Calculated properties

| crystal | space group | system | theory | remark | result |
|---|---|---|---|---|---|
| orthorhombic RhSn<sub>2</sub> | Cmce | uniaxial strain ε = -2% along [100] | HSE06 | doubtful: the average over energy may be far from the value at the Fermi level itself, and can even change the other way | electronic density of states near the Fermi level (within about 0.4 eV) 0.296 states/eV per atom |
| tetragonal HfCoPdIn | P4<sub>2</sub>/mmc | - | LDA | doubtful | electronic density of states near the Fermi level (within about 0.4 eV) 0.698 states/eV per atom; spin polarisation in the vicinity of the Fermi level -7.55 %; largest local spin magnetic moment μ<sub>spin</sub> 0.624 μB |
| Ru2CuAl6 | C2/c | -1.5% uniaxial strain along [010] | r²SCAN+D3(BJ) | - | electronic density of states near the Fermi level (within about 0.4 eV) 0.437 states/eV per atom; total energy per atom referenced to zero strain 0.549 meV atom⁻¹; σ (uniaxial, tension positive) -0.201 GPa |
| orthorhombic HfZrTaNbSn<sub>2</sub> | Ama2 | - | mBEEF | - | electronic density of states near the Fermi level (within about 0.4 eV) 0.565 states/eV per atom |
| monoclinic Hf<sub>2</sub>Te | C2/m | biaxially strained by +1% in the (001) plane | PBEsol | - | electronic density of states near the Fermi level (within about 0.4 eV) 0.742 states/eV per atom; total energy per atom referenced to zero strain 2.082 meV atom⁻¹; mean in-plane normal stress in the tension-positive convention 1.551 GPa |
| B7N3As2Sb2 | R3m | - | revTPSS | - | electronic density of states near the Fermi level (within about 0.4 eV) 0.116 states/eV per atom |
| orthorhombic iridium monophosphide | Pnma | - | LAK | - | electronic density of states near the Fermi level (within about 0.4 eV) 0.333 states/eV per atom |
| VCo4Ga3 | Cmmm | Cmmm order with 33% unlike pairs | PBEsol | - | electronic density of states near the Fermi level (within about 0.4 eV) 0.751 states/eV per atom; spin polarisation in the vicinity of the Fermi level 18.60 %; largest local spin magnetic moment μ<sub>spin</sub> 0.519 μB; energy per atom referenced to the I4/mmm atomic arrangement 20.05 meV atom⁻¹ |
| rhombohedral Ba<sub>3</sub>PtPd<sub>8</sub> | R-3m | - | r2SCAN | - | electronic density of states near the Fermi level (within about 0.4 eV) 0.611 states/eV per atom; VRH shear modulus G 29.99 GPa; aggregate Young's modulus Y (VRH) 81.68 GPa; elastic stiffness constant C<sub>11</sub> 133.8 GPa; elastic stiffness constant C<sub>12</sub> 84.14 GPa; elastic stiffness constant C<sub>13</sub> 74.50 GPa |
| orthorhombic SrCuZnAs<sub>2</sub> | F222 | F222-type ordering | r2SCAN | - | electronic density of states near the Fermi level (within about 0.4 eV) 0.357 states/eV per atom; energy per atom referenced to the I-4m2 atomic arrangement 0.496 meV atom⁻¹ |
| monoclinic Fe<sub>2</sub>PdPtTe<sub>8</sub> | C2/m | biaxially strained by -1% in the (001) plane | v2-sregTM | - | electronic density of states near the Fermi level (within about 0.4 eV) 0.539 states/eV per atom; spin polarisation in the vicinity of the Fermi level -30.11 %; largest local spin magnetic moment μ<sub>spin</sub> 1.073 μB |
| tetragonal HfTi<sub>5</sub>Fe<sub>4</sub>Cu<sub>2</sub> | I4/mmm | - | PBEsol | - | electronic density of states near the Fermi level (within about 0.4 eV) 0.818 states/eV per atom |
| trigonal PtSSe | P3m1 | P = 3 GPa | SCAN | - | electronic density of states near the Fermi level (within about 0.4 eV) 0.211 states/eV per atom |
| monoclinic Hf<sub>2</sub>STe<sub>3</sub> | C2/m | - | TM | - | electronic density of states near the Fermi level (within about 0.4 eV) 0.215 states/eV per atom |
| trigonal InNi<sub>8</sub>CuSn<sub>2</sub> | P3m1 | cell parameters taken from PdNi<sub>8</sub>CuSn<sub>2</sub> | r2SCAN | - | electronic density of states near the Fermi level (within about 0.4 eV) 0.761 states/eV per atom |
| orthorhombic ScMn<sub>2</sub>B<sub>6</sub> | Immm | spin-polarized, FM | PBEsol | - | electronic density of states near the Fermi level (within about 0.4 eV) 0.416 states/eV per atom; spin polarisation in the vicinity of the Fermi level 8.08 %; largest local spin magnetic moment μ<sub>spin</sub> 0.506 μB |
| tetragonal Mn<sub>2</sub>Hf<sub>2</sub>CSi<sub>2</sub> | I4/mmm | AFM, alternating (001) planes | HISS | - | electronic density of states near the Fermi level (within about 0.4 eV) 0.293 states/eV per atom; largest local spin magnetic moment μ<sub>spin</sub> 1.756 μB |
| trigonal TaWSSe<sub>3</sub> | P-3m1 | P = 8 GPa | rVV10 | - | electronic density of states near the Fermi level (within about 0.4 eV) 0.361 states/eV per atom |
| tetragonal UAg<sub>2</sub>Si<sub>2</sub> | I4/mmm | - | HISS | - | electronic density of states near the Fermi level (within about 0.4 eV) 0.221 states/eV per atom; largest local spin magnetic moment μ<sub>spin</sub> 2.612 μB |
| trigonal NbTaCo<sub>10</sub> | P312 | P = 1.5 GPa | r2SCAN | - | electronic density of states near the Fermi level (within about 0.4 eV) 1.024 states/eV per atom; spin polarisation in the vicinity of the Fermi level -56.67 %; largest local spin magnetic moment μ<sub>spin</sub> 1.584 μB |
| Cu3AsS3Se | Amm2 | - | vdW-DF2 | - | electronic density of states near the Fermi level (within about 0.4 eV) 0.272 states/eV per atom |
| Sc6GeTe3Se2 | C2/m | on the lattice of Y6GeTe3Se2 | HSE06 | - | electronic density of states near the Fermi level (within about 0.4 eV) 0.467 states/eV per atom |
| monoclinic V<sub>2</sub>Pt<sub>2</sub>S<sub>6</sub>TeSe | Cm | - | vdW-DF | - | electronic density of states near the Fermi level (within about 0.4 eV) 0.331 states/eV per atom; spin polarisation in the vicinity of the Fermi level 47.11 %; largest local spin magnetic moment μ<sub>spin</sub> 1.098 μB |
| orthorhombic Rh<sub>2</sub>Al<sub>3</sub>In<sub>3</sub> | Pmc2<sub>1</sub> | P = 6 GPa | PBEsol | - | electronic density of states near the Fermi level (within about 0.4 eV) 0.350 states/eV per atom |
| trigonal Sr<sub>2</sub>AgHgBi<sub>2</sub> | P3m1 | biaxially strained by +0.75% in the (0001) plane | r²SCAN+rVV10+SOC | - | electronic density of states near the Fermi level (within about 0.4 eV) 0.236 states/eV per atom |
| Zr4S5Se2Te | P3m1 | - | rVV10 | doubtful: the average over energy may be far from the value at the Fermi level itself, and can even change the other way | electronic density of states near the Fermi level (within about 0.4 eV) 0.465 states/eV per atom |
| Nb4Mn4Ni4Al3Ga | P-43m | - | PBEsol | - | electronic density of states near the Fermi level (within about 0.4 eV) 0.843 states/eV per atom; VRH shear modulus G 58.42 GPa; aggregate Young's modulus Y (VRH) 160.2 GPa; elastic stiffness constant C<sub>11</sub> 239.9 GPa; elastic stiffness constant C<sub>12</sub> 190.1 GPa; elastic stiffness constant C<sub>44</sub> 102.1 GPa |
| triclinic W<sub>2</sub>Rh<sub>2</sub>CoAl<sub>5</sub> | P-1 | P-1-type ordering | r2SCAN | - | electronic density of states near the Fermi level (within about 0.4 eV) 0.406 states/eV per atom; energy per atom referenced to the C2/m atomic arrangement 0.605 meV atom⁻¹ |
| orthorhombic Au<sub>3</sub>InSb<sub>2</sub> | Cmcm | uniaxial strain ε = +2% along [100] | BLYP | - | electronic density of states near the Fermi level (within about 0.4 eV) 0.377 states/eV per atom |
| cubic CaRhAs | P2<sub>1</sub>3 | P = 6 GPa | vdW-DF-cx | - | electronic density of states near the Fermi level (within about 0.4 eV) 0.331 states/eV per atom |
| orthorhombic BaGe<sub>6</sub> | Cmcm | - | PBEsol | - | electronic density of states near the Fermi level (within about 0.4 eV) 0.296 states/eV per atom |
| monoclinic RhMnNi<sub>2</sub>Se<sub>8</sub> | C2/m | P = 2 GPa | PBEsol | not the ground state | electronic density of states near the Fermi level (within about 0.4 eV) 0.448 states/eV per atom; spin polarisation in the vicinity of the Fermi level -4.40 %; largest local spin magnetic moment μ<sub>spin</sub> 3.235 μB |